First-principles data

| formula | case | method | remark | result |
|---|---|---|---|---|
| Cu (111), bare | (cyclopentadienyl)tris(dimethylamido)hafnium adsorbed on a full inhibitor layer of aniline (bound by aniline → C6H6N* + ½ H2; 5.4 per nm²), less one molecule per cell,, 1.48 nm² cell | r2SCAN+rVV10 | - | smallest adsorbate–inhibitor H–H separation 2.31 angstrom; Δz of the precursor's Hf from the undisturbed layer's top heavy atom, positive above it 4.1 angstrom; Bader charge of the adsorbate 0.00 e |
| methylated amorphous SiO2 (a model of SiOCH), with 2.8 Si-CH3 and 1.4 OH per nm² | Hf(NO3)4 adsorbed, 1.45 nm² cell | rev-vdW-DF2//r2SCAN+rVV10 | not checked against measurements; one patch of a glass that a learned potential made; the slab may have a lower form | adsorption energy for molecular (undissociated) adsorption, negative if favourable -0.84 eV |
| dissociation of gas-phase TaOI2⁺ into TaOI⁺ and I | - | ωB97M-V//ωB97X-D3(BJ) | not checked against measurements | 0 K dissociation energy 3.13 eV |
| solid Sc(hfac)3 | molecular crystal, space group P-3, 6 formula units per primitive cell, hypothetical packing copied from the Mo analogue | r2SCAN-D4//rev-vdW-DF2 | the same calculation in rev-vdW-DF2 missed its lab check on differences between like compounds; melting and decomposition are ignored; this method overstates metal-organics' vapor pressures, on average over tenfold; a very soft mode may overstate the entropy and pressure | log10 VP (Pa, 0 °C) -1.4; log10 VP (Pa, 25 °C) 0.6; log10 VP (Pa, 50 °C) 2.3; log10 VP (Pa, 100 °C) 5.0; equilibrium sublimation temperature at p = 1 Torr 320 K |
| amorphous multicomponent oxide with In, Ga and Zn cations in a mole ratio of 4:1:1 | O atom (bonded to 3 In at 2.03 to 2.13 Å), defect-free, quenched sample 1 | HSE06 on r2SCAN geometries | such values missed their lab check; a learned potential made the glass | nuclear quadrupole coupling constant C_Q of ¹⁷O 4.72 MHz |
| Ge dangling-bond defect of the Ge_2O≡Ge type near the interface of HfO2 on Ge(001) | 0.4 Å into the Ge from interface 2, the lower (001) face of Ge against HfO2, total charge 0, reaction: Ge• + H2 → Ge-H + H | HISS | one path at one site in one model; the released atom ends up bonded, not free; not checked against measurements | transition-state energy relative to the isolated neutral dangling bond and gas-phase H2 0.83 eV; E(separated products) − E(separated reactants) 1.36 eV |
| a free-standing (111) film of 6 cation layers cut from polar orthorhombic (Pca21) HfO2 | polar axis c, bare | r2SCAN+rVV10 | this method missed its lab check | relative change in interlayer spacing from the bulk value for cation layers 1 and 2 (layer 1 at the positive face of the polarisation) 0.2 %; relative change in interlayer spacing from the bulk value for cation layers 2 and 3 (layer 1 at the positive face of the polarisation) 0.7 %; relative change in interlayer spacing from the bulk value for cation layers 3 and 4 (layer 1 at the positive face of the polarisation) 0.7 %; relative change in interlayer spacing from the bulk value for cation layers 4 and 5 (layer 1 at the positive face of the polarisation) 0.6 %; relative change in interlayer spacing from the bulk value for cation layers 5 and 6 (layer 1 at the positive face of the polarisation) 0.2 % |
| P2(ads) → 2 P(ads) on Ru(10-15) | - | RPBE//rev-vdW-DF2 | not checked against measurements | energy of reaction with all species adsorbed separately -1.77 eV |